First-principles data

formula	space group	method	remark	highest Γ-point phonon frequency [1/cm]
TiC2	P6/mmm	DFT-PBEsol	without LO-TO splitting	1149